## substitutional defect Al_Se in an unsupported 2H-WSe2 sheet one monolayer thick
DFT-HSE06 results
remark: a charge is only barely stable; such values missed their lab check
(0/1+) thermodynamic transition level above the valence band edge: 0.08 eV
donor ionization energy (0/1+): 1.99 eV
vacuum-referenced (+1/0) charge transition level: -5.39 eV

## the gas-phase reaction ReO3Me → ReO2Me + O
a collision-limit estimate on r2SCAN-D4//PBE0-D3(BJ) results
remark: not checked against measurements; a ground state's spin is unsure
upper limit of log10 k∞ (k∞ in s⁻¹) at 200 °C: -56.0
upper limit of log10 k∞ (k∞ in s⁻¹) at 300 °C: -43.1
upper limit of log10 k∞ (k∞ in s⁻¹) at 400 °C: -34.0